Computed values

DFT (PBE) predicts that the (11-20) surface of TaNbC2 [R-3m] (7.8 Å film) has an electron work function of 4.00 eV. DFT (PBE) predicts that an atomically thin sheet of NbWS4 [Pmmn, No. 59] (1L) has an electron work function of 5.94 eV. DFT (PBE) gives the (10-10) RhPt surface [R-3m, No. 166] (film thickness 3.9 Å) an electron work function of 5.16 eV. DFT (PBE) predicts that the (100) TiNbO4 surface [I-4m2, No. 119] (film thickness 3.9 Å) has an electron work function of 3.99 eV. DFT (PBEsol) gives the (100) MnP-type PdSi surface [Pnma, No. 62] (film thickness 8.4 Å) an electron work function of 4.77 eV. DFT (PBEsol) predicts that the (010) TaNb2N3 surface [Cm, No. 8] (film thickness 8.8 Å) has an electron work function of 4.23 eV. DFT (PBE) gives the (001) HfGa2-type TiAl2 surface (film thickness 12.0 Å) an electron work function of 4.25 eV. DFT (PBEsol) gives the (100) surface of NbMo5 [P2/m] (5.5 Å film) an electron work function of 3.49 eV. r2SCAN meta-GGA gives the (010) CoAl6 surface [Immm, No. 71] (film thickness 5.6 Å) an electron work function of 4.44 eV. DFT (PBEsol) gives the (11-20) TiTaSi2 surface [P-6m2, No. 187] (film thickness 7.3 Å) an electron work function of 3.59 eV. PW91 gives a (001) thin film of TiCu (~12 Å thick, outermost Ti replaced by W) an electron work function of 4.99 eV. DFT (PBE) predicts that the (110) RuPt4 surface [I4/mmm, No. 139] (film thickness 3.9 Å) has an electron work function of 5.62 eV. r2SCAN+rVV10 predicts that the (111) L12 MnPt3 surface [Pm-3m, No. 221] (film thickness 4.5 Å) has an electron work function of 5.18 eV. r2SCAN meta-GGA gives an atomically thin sheet of Hf2ZrSe3Te3 [Cm, No. 8] (1L) an electron work function of 4.90 eV. Measurements on Al (Fm-3m) find a work function of 4.25 eV. r2SCAN meta-GGA predicts that the (10-10) surface of hcp Al [P63/mmc] (7.4 Å film) has an electron work function of 4.24 eV. DFT (PBEsol) gives a (001) thin film of InAs (~14 Å thick, outermost As replaced by N) an electron work function of 4.59 eV. DFT (PBE) gives the (001) rock-salt AlAs surface [Fm-3m, No. 225] (film thickness 10.5 Å) an electron work function of 4.76 eV. DFT (PBEsol) gives the (11-20) LuHf2Zr surface [P-6m2, No. 187] (film thickness 9.7 Å) an electron work function of 3.14 eV. DFT (PBE) gives the (001) alpha-Bi2Pd surface [C2/m, No. 12] (film thickness 11.2 Å) an electron work function of 4.11 eV. DFT (PBEsol) gives the (010) surface of WRuO4 [Cmmm] (3.4 Å film) an electron work function of 5.81 eV. DFT (PBE) gives a (001) thin film of MoGe2 (~8 Å thick, outermost Ge replaced by As) an electron work function of 4.73 eV. DFT (PBEsol) predicts that a (101) film of NiFe (about 10 Å thick, with Mn for the outermost Fe) has an electron work function of 4.87 eV. DFT (PBEsol) predicts that the (11-20) ordered Hf0.5Zr0.5N surface [P-6m2, No. 187] (film thickness 9.5 Å) has an electron work function of 3.79 eV. DFT (PBE) gives a (110) thin film of SrHg (~8 Å thick, outermost Sr replaced by Ba) an electron work function of 2.47 eV. PBE+D3(BJ) gives an atomically thin sheet of MgZnAsCl [P3m1, No. 156] (number of layers: 2) (remark: doubtful) an electron work function of 2.64 eV. Experiment gives Ag (phase not stated) a work function of 4.3 eV (in vacuum). DFT (PBE) predicts that the (0001) 2H-Ag surface (film thickness 14.4 Å) has an electron work function of 4.42 eV. DFT-LDA predicts that a (101) thin film of CoSn2 (~8 Å thick, outermost Sn replaced by Bi) has an electron work function of 4.38 eV. DFT (PBE) gives the (010) ZrWGe2Si2 surface [Amm2, No. 38] (film thickness 7.1 Å) an electron work function of 3.99 eV. r2SCAN meta-GGA predicts that the (110) CoAl7 surface [P2/m, No. 10] (film thickness 4.8 Å) has an electron work function of 4.12 eV. r2SCAN meta-GGA gives the (001) cubic SrSi2 surface (film thickness 8.2 Å) an electron work function of 3.58 eV. Measurements on NbN (phase not stated) find a work function of 3.92 eV. rVV10 gives the (11-20) WC-type NbN surface [P-6m2, No. 187] (film thickness 5.9 Å) an electron work function of 4.33 eV. DFT (PBEsol) predicts that the (100) BaZrGe2 surface [Pmn21, No. 31] (film thickness 7.8 Å) has an electron work function of 2.37 eV.